First-principles data

At the HSE06 level, a (110)-oriented slab of LaCoPdP2 (about 8 Å thick ({100} on the underlying tetragonal axes), with Ni for the outermost Co) shows a work function φ of 4.03 eV.
According to PBEsol, the (010) surface of Sc2Ni2Zn in Immm (5.1 Å film) has a work function φ of 3.99 eV.
According to PBEsol, Zr2Co2Al (100) in P4/mbm (6.9 Å film) has a work function φ of 3.62 eV.
At the r2SCAN+rVV10 level, the (11-20) surface of Ru3Ir2Ni in P3m1 (8.1 Å film) shows a work function φ of 4.68 eV.
At the mTASK level, SbTeSe (100) in C2/m (18.8 Å film) shows a work function φ of 5.26 eV.
At the HSE12+SOC level, ScZr2In3 (100) in Cmmm (4.4 Å film) shows a work function φ of 3.75 eV.
According to r2SCAN, the (110) surface of Zr4VN4 in I4/m (9.8 Å film) has a work function φ of 2.53 eV.
At the mBEEF level, Mg3La2Pd2 (100) in C2/m (9.6 Å film) shows a work function φ of 3.00 eV.
At the HISS level, a (110)-oriented slab of La8PtAu2 (about 10 Å thick (on the ordered crystal's own axes), with Y for the outermost La) shows a work function φ of 2.95 eV.
According to r2SCAN+D3(BJ), the (100) surface of Sn5As4P in I4/mmm (8.0 Å film) has a work function φ of 4.96 eV.
According to LDA, Zr2TiN (11-20) in P6_3/mmc (7.9 Å film) has a work function φ of 3.33 eV.
According to BLYP, WCr (001) in P4/nmm (18.0 Å film) has a work function φ of 3.26 eV.
According to HSE06, Ni4InSn6 (001) in I-42m (14.1 Å film) has a work function φ of 4.58 eV.
At the WC level, a two-dimensional crystal of Ti2MoS6 shows a work function φ of 6.08 eV.
According to r2SCAN, V2CrCo (110) in P4/mmm (6.1 Å film) (remark: doubtful) has a work function φ of 4.70 eV.
According to PBEsol, CaHg2 (11-20) in P6/mmm (7.3 Å film) has a work function φ of 3.84 eV.
According to r2SCAN, RuIr2Si2 (0001) in P-3m1 (10.2 Å film) has a work function φ of 4.91 eV.
At the v2-sregTM level, the (110) surface of HfZrAg2 in P4mm (12.1 Å film) shows a work function φ of 4.28 eV.
According to PBEsol, the (110) surface of Co2PtPd in P4/mmm (5.6 Å film) has a work function φ of 5.07 eV.
According to AM05, the (010) surface of HfIn2 in Cmmm (13.5 Å film) has a work function φ of 3.63 eV.
At the optB88-vdW level, La2RhPdGe4 (110) in Amm2 (4.6 Å film) shows a work function φ of 3.71 eV.
At the PBEsol level, the (100) surface of SrLa4Te5 in I4/mmm (4.5 Å film) shows a work function φ of 2.77 eV.
According to PBEsol, the (010) surface of NbRh in P21/m (9.1 Å film) has a work function φ of 4.58 eV.
According to optB86b-vdW, SrCaAu2Sn2 (11-20) in P-3m1 (9.6 Å film) has a work function φ of 4.02 eV.